* tetragonal SrTi₂Pt₂ in No. 139: DFT-r2SCAN quadrupole coupling size (Ti) 22.7 MHz, highest NQR line (Ti) 4.87 MHz
* trigonal NiCoSnF₆ in No. 149: r2SCAN+U energy of formation -2.31 eV per atom
* Sr3CdIrO6 in R-3c: DFT-HSE06 calculated least direct gap 1.45 eV
* orthorhombic YCo₅P₃ in No. 62: DFT-r2SCAN net moment 0.00 μB per atom
* rhombohedral TlCd₂NpO₆ in No. 146: r2SCAN shifted to the HSE06 gap refractive index at 589 nm (across c) 2.42, refractive index at 589 nm (along c) 2.59
* tetragonal AcPtAl₄Si₂ in No. 123: DFT-r2SCAN unscreened plasma energy of free electrons 4.03 eV, least unscreened plasma energy over polarisations 2.36 eV, lowest plasmon 15.25 eV, sunlight absorbed by an opaque piece 45 %, daylight through a 10 nm film 18 %, width of hyperbolic range 0.00 eV
* triclinic C₃₂H₃₄B₂N₄O₄ in No. 2: r2SCAN+rVV10 energy of formation -0.21 eV per atom
* orthorhombic Sc₃Au₂In₂ in No. 65: DFT-r2SCAN states at the Fermi level 0.52 per eV per atom
* triclinic AgPdO(PO₄) in No. 2: DFT-r2SCAN electron mass (at 12° from [1−1−1]) 4.4 m_e, electron mass (at 26° from the normal to the bc plane) 7.9 m_e, electron mass (at 16° from b) 24 m_e
* orthorhombic La₇Co₂Sn₃ in No. 65: DFT-r2SCAN resistivity times mean free path along worst axis 166 ×10⁻¹⁶ Ω m²
* triclinic C₂₃H₂₇BrO₄ in No. 1: r2SCAN+rVV10 distance to the next valence band 0.93 eV
* triclinic C₁₁H₁₃N₅O₅ in No. 1: r2SCAN+rVV10 mean Bader basin volume (C) 6.5 Å³, mean Bader basin volume (H) 4.4 Å³, mean Bader basin volume (O) 15.9 Å³, mean Bader basin volume (N) 14.1 Å³
* monoclinic C₆H₃KN₂O₄ in No. 9: r2SCAN+rVV10 electron mass (at 12° from the normal to the bc plane) 1.0 m_e, electron mass (at 12° from c) 3.7 m_e, electron mass (along b) 12 m_e
* hexagonal LaAg₃ in No. 194: DFT-r2SCAN field gradient Vzz (La) -2.99 ×10²¹ V/m², field gradient's asymmetry (La) 0.00, quadrupole coupling size (La) 14.9 MHz, highest NQR line (La) 3.19 MHz, field gradient Vzz (Ag) -5.05 ×10²¹ V/m², field gradient's asymmetry (Ag) 0.18
* tetragonal Zr₃Ru₄Ga in No. 123: DFT-r2SCAN interband ε2 (3 eV) 23, interband ε2 (5 eV) 15
* monoclinic TaNiS₃ in No. 11: r2SCAN+rVV10 elastic constant (C44) 15.0 GPa, elastic constant (C55) 10.6 GPa, elastic constant (C66) 36.2 GPa, elastic constant (C15) 4.8 GPa, elastic constant (C25) 4.2 GPa, elastic constant (C35) -2.8 GPa